DFT results

r²SCAN gives monoclinic YAu4Zn (C2/m) an imaginary dielectric function ε2 (interband only) at 3 eV of 8.6 and an imaginary dielectric function ε2 (interband only) at 5 eV of 6.9.